Relaxed structures from a DFT study of the reaction B(C2H5)3(g) → B(C2H5)2* + C2H5* (dissociative adsorption; B(C2H5)2 goes to the N atom and C2H5 to the Ga atom) at two bonded surface atoms (bare Ga and bare N) on clean GaN(11-20)

They can include metastable forms, forms that only their symmetry keeps from distorting, and reference structures, such as a clean host or a free molecule. Many lattices were held, and may come from another functional. Learned potentials proposed many of the starting structures, and made any amorphous part.

A slab (1 B, 6 C, 40 Ga, 31 H and 40 N atoms), relaxed in r2SCAN+rVV10 with the first 32 atoms held:
118
Lattice="11.0051 0 0 0 10.3482 0 0 0 25" pbc="T T F"
H 3.844 2.071 6
H 9.347 2.071 6
H 1.658 4.658 6
H 7.161 4.658 6
H 3.844 7.245 6
H 9.347 7.245 6
H 1.658 9.832 6
H 7.161 9.832 6
H 1.394 2.281 6.458
H 6.897 2.281 6.458
H 4.109 4.868 6.458
H 9.611 4.868 6.458
H 1.394 7.455 6.458
H 6.897 7.455 6.458
H 4.109 10.042 6.458
H 9.611 10.042 6.458
Ga 0.917 0 7.284
Ga 6.42 0 7.284
N 0.917 1.949 7.284
N 6.42 1.949 7.284
Ga 4.585 2.587 7.284
Ga 10.088 2.587 7.284
N 4.585 4.536 7.284
N 10.088 4.536 7.284
Ga 0.917 5.174 7.284
Ga 6.42 5.174 7.284
N 0.917 7.123 7.284
N 6.42 7.123 7.284
Ga 4.585 7.761 7.284
Ga 10.088 7.761 7.284
N 4.585 9.71 7.284
N 10.088 9.71 7.284
Ga 3.649 0.027 8.876
Ga 9.15 0.026 8.873
N 3.689 1.977 8.897
N 9.189 1.973 8.893
Ga 1.855 2.614 8.873
Ga 7.356 2.614 8.873
N 1.816 4.561 8.899
N 7.312 4.56 8.899
Ga 3.65 5.201 8.886
Ga 9.148 5.2 8.873
N 3.692 7.147 8.897
N 9.189 7.146 8.891
Ga 1.858 7.785 8.873
Ga 7.356 7.788 8.87
N 1.816 9.733 8.894
N 7.317 9.735 8.893
Ga 0.906 0.028 10.464
Ga 6.404 0.031 10.462
N 0.935 1.98 10.463
N 6.435 1.982 10.461
Ga 4.596 2.613 10.474
Ga 10.098 2.614 10.464
N 4.565 4.568 10.502
N 10.066 4.565 10.466
Ga 0.902 5.203 10.472
Ga 6.406 5.209 10.472
N 0.934 7.153 10.461
N 6.434 7.156 10.453
Ga 4.595 7.793 10.479
Ga 10.099 7.789 10.462
N 4.564 9.747 10.47
N 10.07 9.741 10.463
Ga 3.656 0.017 12.124
Ga 9.15 0.02 12.106
N 3.672 1.979 12.086
N 9.167 1.967 12.073
Ga 1.844 2.606 12.109
Ga 7.344 2.599 12.108
N 7.325 4.547 12.085
N 1.824 4.556 12.092
Ga 3.635 5.216 12.12
Ga 9.152 5.195 12.107
N 9.166 7.14 12.065
N 3.675 7.153 12.08
Ga 1.848 7.78 12.104
Ga 7.342 7.79 12.093
N 1.831 9.728 12.078
N 7.331 9.735 12.07
Ga 10.254 7.902 13.448
Ga 0.723 0.136 13.45
Ga 6.23 0.134 13.454
Ga 4.743 2.694 13.513
Ga 10.253 2.732 13.456
Ga 0.731 5.309 13.489
Ga 6.306 5.34 13.492
N 6.445 7.159 13.635
Ga 4.721 7.886 13.559
N 0.916 1.949 13.655
N 6.436 1.954 13.661
N 10.053 4.545 13.675
N 4.57 4.569 13.725
N 0.923 7.131 13.662
N 4.554 9.729 13.691
N 10.055 9.715 13.669
H 3.228 6.858 14.558
H 3.504 2.007 14.91
H 2.06 4.136 15.141
B 4.195 4.937 15.3
C 3.799 6.537 15.458
H 4.74 7.113 15.569
H 6.437 5.149 15.654
C 2.958 3.995 15.785
C 3.237 2.504 15.878
H 5.862 3.535 15.982
C 5.578 4.59 16.114
H 2.359 1.915 16.155
H 1.889 6.539 16.494
H 4.052 2.284 16.572
C 2.888 6.963 16.615
H 2.774 8.051 16.66
H 2.626 4.32 16.779
C 5.611 4.933 17.602
H 3.286 6.626 17.575
H 5.489 6.007 17.768
H 4.792 4.428 18.128
H 6.545 4.63 18.083

A slab (1 B, 6 C, 40 Ga, 31 H and 40 N atoms), relaxed in r2SCAN+rVV10 with the first 32 atoms held:
118
Lattice="11.0051 0 0 0 10.3482 0 0 0 25" pbc="T T F"
H 3.844 2.071 6
H 9.347 2.071 6
H 1.658 4.658 6
H 7.161 4.658 6
H 3.844 7.245 6
H 9.347 7.245 6
H 1.658 9.832 6
H 7.161 9.832 6
H 1.394 2.281 6.458
H 6.897 2.281 6.458
H 4.109 4.868 6.458
H 9.611 4.868 6.458
H 1.394 7.455 6.458
H 6.897 7.455 6.458
H 4.109 10.042 6.458
H 9.611 10.042 6.458
Ga 0.917 0 7.284
Ga 6.42 0 7.284
N 0.917 1.949 7.284
N 6.42 1.949 7.284
Ga 4.585 2.587 7.284
Ga 10.088 2.587 7.284
N 4.585 4.536 7.284
N 10.088 4.536 7.284
Ga 0.917 5.174 7.284
Ga 6.42 5.174 7.284
N 0.917 7.123 7.284
N 6.42 7.123 7.284
Ga 4.585 7.761 7.284
Ga 10.088 7.761 7.284
N 4.585 9.71 7.284
N 10.088 9.71 7.284
Ga 3.65 0.029 8.873
Ga 9.148 0.026 8.871
N 3.69 1.977 8.896
N 9.188 1.973 8.892
Ga 1.856 2.615 8.872
Ga 7.354 2.621 8.874
N 1.818 4.561 8.897
N 7.303 4.566 8.913
Ga 3.655 5.2 8.887
Ga 9.139 5.198 8.874
N 3.689 7.145 8.894
N 9.189 7.145 8.89
Ga 1.857 7.786 8.871
Ga 7.355 7.784 8.872
N 1.817 9.734 8.893
N 7.317 9.732 8.89
Ga 0.902 0.031 10.459
Ga 6.413 0.03 10.461
N 0.934 1.984 10.463
N 6.443 1.981 10.463
Ga 4.606 2.61 10.469
Ga 10.095 2.616 10.462
N 4.571 4.563 10.504
N 10.06 4.567 10.468
Ga 0.898 5.204 10.462
Ga 6.415 5.208 10.527
N 0.929 7.155 10.458
N 6.434 7.154 10.451
Ga 4.602 7.793 10.464
Ga 10.092 7.788 10.462
N 4.569 9.746 10.462
N 10.07 9.741 10.461
Ga 3.657 0.018 12.107
Ga 9.147 0.019 12.102
N 3.671 1.978 12.074
N 9.175 1.966 12.076
Ga 1.85 2.615 12.098
Ga 7.351 2.623 12.113
N 1.847 4.565 12.078
N 7.288 4.563 12.139
Ga 3.67 5.231 12.099
Ga 9.121 5.185 12.109
N 9.166 7.135 12.069
N 3.667 7.157 12.068
Ga 1.845 7.79 12.092
Ga 7.328 7.758 12.109
N 1.831 9.735 12.071
N 7.338 9.716 12.063
Ga 0.734 0.147 13.446
Ga 6.238 0.12 13.433
Ga 10.271 2.728 13.447
Ga 0.717 5.333 13.422
Ga 10.25 7.912 13.442
Ga 4.743 2.662 13.503
Ga 4.767 7.899 13.48
N 6.434 1.938 13.64
N 6.425 7.133 13.635
N 0.947 1.963 13.672
N 10.072 4.542 13.655
N 0.924 7.143 13.657
N 4.55 9.728 13.678
N 10.065 9.726 13.666
N 4.47 4.531 13.773
Ga 6.536 5.267 13.857
H 3.142 6.941 14.616
H 3.196 2.033 14.915
B 3.895 4.899 15.049
H 8.248 4.301 15.411
C 3.667 6.429 15.446
C 7.204 4.582 15.585
H 4.68 6.858 15.554
H 4.801 2.111 15.786
C 3.731 2.355 15.832
H 6.679 3.657 15.842
C 3.481 3.824 16.134
H 2.407 3.979 16.33
H 7.575 6.561 16.43
H 3.315 1.678 16.584
H 1.849 6.388 16.642
C 7.123 5.607 16.717
C 2.874 6.763 16.71
H 2.815 7.844 16.862
H 6.088 5.825 17.004
H 3.956 4.097 17.088
H 7.632 5.255 17.622
H 3.337 6.326 17.599

A slab (1 B, 6 C, 40 Ga, 31 H and 40 N atoms), relaxed in r2SCAN+rVV10 with the first 32 atoms held:
118
Lattice="11.0051 0 0 0 10.3482 0 0 0 25" pbc="T T F"
H 3.844 2.071 6
H 9.347 2.071 6
H 1.658 4.658 6
H 7.161 4.658 6
H 3.844 7.245 6
H 9.347 7.245 6
H 1.658 9.832 6
H 7.161 9.832 6
H 1.394 2.281 6.458
H 6.897 2.281 6.458
H 4.109 4.868 6.458
H 9.611 4.868 6.458
H 1.394 7.455 6.458
H 6.897 7.455 6.458
H 4.109 10.042 6.458
H 9.611 10.042 6.458
Ga 0.917 0 7.284
Ga 6.42 0 7.284
N 0.917 1.949 7.284
N 6.42 1.949 7.284
Ga 4.585 2.587 7.284
Ga 10.088 2.587 7.284
N 4.585 4.536 7.284
N 10.088 4.536 7.284
Ga 0.917 5.174 7.284
Ga 6.42 5.174 7.284
N 0.917 7.123 7.284
N 6.42 7.123 7.284
Ga 4.585 7.761 7.284
Ga 10.088 7.761 7.284
N 4.585 9.71 7.284
N 10.088 9.71 7.284
Ga 3.647 0.025 8.876
Ga 9.15 0.025 8.873
N 3.688 1.976 8.898
N 9.189 1.972 8.893
Ga 1.854 2.616 8.872
Ga 7.357 2.615 8.872
N 1.814 4.562 8.901
N 7.313 4.56 8.899
Ga 3.649 5.201 8.886
Ga 9.15 5.199 8.876
N 3.692 7.147 8.898
N 9.19 7.146 8.89
Ga 1.858 7.784 8.874
Ga 7.357 7.787 8.869
N 1.815 9.732 8.892
N 7.317 9.734 8.892
Ga 0.907 0.025 10.464
Ga 6.403 0.029 10.46
N 0.936 1.978 10.459
N 6.434 1.982 10.461
Ga 4.596 2.613 10.47
Ga 10.1 2.614 10.464
N 4.567 4.566 10.502
N 10.066 4.563 10.468
Ga 0.903 5.201 10.483
Ga 6.409 5.21 10.473
N 0.936 7.151 10.461
N 6.434 7.156 10.452
Ga 4.594 7.794 10.48
Ga 10.102 7.786 10.461
N 4.562 9.748 10.471
N 10.071 9.739 10.462
Ga 3.653 0.012 12.129
Ga 9.151 0.018 12.105
N 3.67 1.978 12.097
N 9.169 1.966 12.073
Ga 1.839 2.608 12.102
Ga 7.353 2.602 12.099
N 7.323 4.549 12.086
N 1.824 4.555 12.095
Ga 3.633 5.22 12.114
Ga 9.161 5.192 12.117
N 9.167 7.135 12.06
N 3.676 7.154 12.084
Ga 1.845 7.774 12.11
Ga 7.346 7.788 12.089
N 1.832 9.724 12.076
N 7.331 9.735 12.066
Ga 0.717 0.121 13.447
Ga 6.231 0.131 13.447
Ga 10.257 7.894 13.441
Ga 4.77 2.712 13.472
Ga 10.255 2.733 13.46
Ga 0.767 5.291 13.548
Ga 6.314 5.341 13.502
N 0.911 1.931 13.641
N 6.454 7.162 13.636
Ga 4.73 7.885 13.555
N 6.441 1.954 13.662
N 10.062 4.544 13.678
N 4.568 4.578 13.735
N 0.924 7.135 13.663
N 4.558 9.727 13.693
N 10.047 9.707 13.668
H 2.347 3.401 14.731
H 3.348 6.943 14.683
H 6.98 4.154 15.135
H 1.791 5.036 15.19
B 4.022 4.883 15.272
C 2.531 4.22 15.44
C 3.939 6.512 15.532
H 4.951 6.946 15.576
C 6.56 4.574 16.081
H 6.718 5.658 16.101
H 5.035 3.078 16.234
C 5.1 4.18 16.284
H 2.135 6.713 16.735
H 1.071 3.348 16.812
C 2.104 3.708 16.815
H 7.242 4.141 16.821
C 3.191 6.992 16.778
H 3.237 8.079 16.887
H 2.739 2.868 17.109
H 4.823 4.42 17.319
H 2.195 4.474 17.588
H 3.623 6.548 17.68

A slab (1 B, 6 C, 40 Ga, 31 H and 40 N atoms), relaxed in r2SCAN+rVV10 with the first 32 atoms held:
118
Lattice="11.0051 0 0 0 10.3482 0 0 0 25" pbc="T T F"
H 3.844 2.071 6
H 9.347 2.071 6
H 1.658 4.658 6
H 7.161 4.658 6
H 3.844 7.245 6
H 9.347 7.245 6
H 1.658 9.832 6
H 7.161 9.832 6
H 1.394 2.281 6.458
H 6.897 2.281 6.458
H 4.109 4.868 6.458
H 9.611 4.868 6.458
H 1.394 7.455 6.458
H 6.897 7.455 6.458
H 4.109 10.042 6.458
H 9.611 10.042 6.458
Ga 0.917 0 7.284
Ga 6.42 0 7.284
N 0.917 1.949 7.284
N 6.42 1.949 7.284
Ga 4.585 2.587 7.284
Ga 10.088 2.587 7.284
N 4.585 4.536 7.284
N 10.088 4.536 7.284
Ga 0.917 5.174 7.284
Ga 6.42 5.174 7.284
N 0.917 7.123 7.284
N 6.42 7.123 7.284
Ga 4.585 7.761 7.284
Ga 10.088 7.761 7.284
N 4.585 9.71 7.284
N 10.088 9.71 7.284
Ga 3.647 0.028 8.872
Ga 9.15 0.027 8.872
N 3.69 1.976 8.895
N 9.192 1.975 8.894
Ga 1.856 2.617 8.874
Ga 7.358 2.614 8.871
N 1.814 4.563 8.901
N 7.314 4.561 8.898
Ga 3.648 5.197 8.889
Ga 9.151 5.201 8.878
N 3.687 7.143 8.896
N 9.187 7.147 8.891
Ga 1.854 7.786 8.872
Ga 7.355 7.787 8.871
N 1.816 9.734 8.893
N 7.317 9.733 8.891
Ga 0.906 0.034 10.462
Ga 6.404 0.028 10.458
N 0.939 1.986 10.466
N 6.439 1.98 10.459
Ga 4.598 2.613 10.472
Ga 10.105 2.624 10.462
N 4.566 4.567 10.506
N 10.069 4.573 10.47
Ga 0.908 5.205 10.486
Ga 6.41 5.203 10.475
N 0.934 7.157 10.458
N 6.427 7.152 10.455
Ga 4.589 7.785 10.469
Ga 10.098 7.79 10.46
N 4.563 9.737 10.464
N 10.072 9.743 10.46
Ga 3.647 0.021 12.103
Ga 9.153 0.036 12.095
N 3.668 1.968 12.071
N 9.186 1.981 12.072
Ga 1.845 2.618 12.114
Ga 7.362 2.606 12.099
N 1.822 4.567 12.102
N 7.331 4.555 12.088
Ga 3.641 5.19 12.14
Ga 9.168 5.197 12.126
N 3.659 7.138 12.095
N 9.157 7.142 12.062
Ga 1.829 7.789 12.108
Ga 7.343 7.778 12.091
N 1.826 9.737 12.077
N 7.34 9.722 12.056
Ga 6.265 0.131 13.443
Ga 10.233 7.938 13.431
Ga 0.723 0.149 13.456
Ga 4.755 2.63 13.502
Ga 10.271 2.747 13.466
Ga 6.293 5.312 13.506
Ga 4.769 7.922 13.45
N 6.472 1.942 13.647
Ga 0.772 5.333 13.558
N 0.886 7.179 13.645
N 0.939 1.962 13.679
N 4.591 4.504 13.724
N 10.075 4.559 13.686
N 6.435 7.141 13.656
N 4.574 9.735 13.665
N 10.041 9.75 13.67
H 2.667 6.043 14.707
H 3.399 2.226 14.923
H 1.878 4.428 14.985
H 7.032 4.528 15.213
B 4.064 4.438 15.312
C 2.613 5.183 15.389
C 3.95 2.826 15.706
H 4.939 2.359 15.838
H 5.16 6.278 16.042
C 6.582 4.673 16.23
C 5.148 5.198 16.262
H 6.66 3.666 16.65
H 1.114 6.217 16.597
H 7.296 5.327 16.737
C 2.08 5.716 16.717
H 2.08 2.767 16.82
C 3.128 2.492 16.958
H 2.776 6.454 17.123
H 3.165 1.425 17.194
H 4.811 5.134 17.306
H 1.963 4.929 17.464
H 3.517 3.042 17.819

A slab (1 B, 6 C, 40 Ga, 31 H and 40 N atoms), relaxed in r2SCAN+rVV10 with the first 32 atoms held:
118
Lattice="11.0051 0 0 0 10.3482 0 0 0 25" pbc="T T F"
H 3.844 2.071 6
H 9.347 2.071 6
H 1.658 4.658 6
H 7.161 4.658 6
H 3.844 7.245 6
H 9.347 7.245 6
H 1.658 9.832 6
H 7.161 9.832 6
H 1.394 2.281 6.458
H 6.897 2.281 6.458
H 4.109 4.868 6.458
H 9.611 4.868 6.458
H 1.394 7.455 6.458
H 6.897 7.455 6.458
H 4.109 10.042 6.458
H 9.611 10.042 6.458
Ga 0.917 0 7.284
Ga 6.42 0 7.284
N 0.917 1.949 7.284
N 6.42 1.949 7.284
Ga 4.585 2.587 7.284
Ga 10.088 2.587 7.284
N 4.585 4.536 7.284
N 10.088 4.536 7.284
Ga 0.917 5.174 7.284
Ga 6.42 5.174 7.284
N 0.917 7.123 7.284
N 6.42 7.123 7.284
Ga 4.585 7.761 7.284
Ga 10.088 7.761 7.284
N 4.585 9.71 7.284
N 10.088 9.71 7.284
Ga 3.649 0.028 8.874
Ga 9.149 0.027 8.872
N 3.69 1.976 8.896
N 9.19 1.974 8.893
Ga 1.857 2.614 8.873
Ga 7.356 2.614 8.872
N 1.816 4.561 8.9
N 7.312 4.561 8.9
Ga 3.651 5.199 8.889
Ga 9.148 5.2 8.875
N 3.69 7.145 8.896
N 9.188 7.146 8.891
Ga 1.857 7.786 8.871
Ga 7.355 7.787 8.872
N 1.816 9.734 8.893
N 7.317 9.734 8.891
Ga 0.906 0.031 10.462
Ga 6.404 0.03 10.46
N 0.935 1.983 10.463
N 6.436 1.982 10.459
Ga 4.596 2.613 10.475
Ga 10.1 2.618 10.463
N 4.562 4.568 10.506
N 10.069 4.569 10.467
Ga 0.905 5.203 10.474
Ga 6.406 5.205 10.475
N 0.932 7.154 10.457
N 6.432 7.153 10.457
Ga 4.593 7.788 10.475
Ga 10.097 7.79 10.461
N 4.565 9.74 10.464
N 10.072 9.742 10.461
Ga 3.655 0.018 12.11
Ga 9.153 0.028 12.1
N 3.666 1.969 12.074
N 9.176 1.974 12.072
Ga 1.844 2.607 12.107
Ga 7.35 2.604 12.105
N 1.822 4.557 12.101
N 7.329 4.554 12.087
Ga 3.638 5.203 12.139
Ga 9.155 5.196 12.112
N 3.667 7.146 12.085
N 9.161 7.141 12.066
Ga 1.842 7.786 12.094
Ga 7.339 7.785 12.097
N 1.829 9.733 12.077
N 7.339 9.728 12.06
Ga 6.25 0.134 13.443
Ga 10.244 7.919 13.441
Ga 0.727 0.144 13.453
Ga 4.738 2.649 13.512
Ga 10.259 2.738 13.461
Ga 0.731 5.328 13.491
Ga 6.298 5.33 13.499
Ga 4.739 7.902 13.513
N 6.453 1.948 13.649
N 0.909 7.151 13.643
N 0.927 1.958 13.668
N 4.59 4.536 13.706
N 10.058 4.551 13.68
N 6.439 7.154 13.656
N 4.569 9.735 13.671
N 10.053 9.731 13.668
H 3.101 7.289 14.679
H 3.06 2.501 14.784
B 4.251 4.431 15.35
H 2.132 5.263 15.424
H 6.464 4.047 15.532
C 3.729 2.867 15.604
H 4.584 2.164 15.692
C 3.423 6.968 15.688
C 3.132 5.483 15.862
H 6.03 5.727 15.914
H 4.477 7.202 15.889
C 5.711 4.679 16.057
H 2.829 7.625 16.332
C 2.852 2.602 16.841
H 1.906 3.142 16.759
H 2.618 1.539 16.948
H 2.974 5.294 16.932
C 5.841 4.365 17.548
H 5.659 3.304 17.745
H 3.355 2.934 17.751
H 6.834 4.603 17.94
H 5.112 4.938 18.131
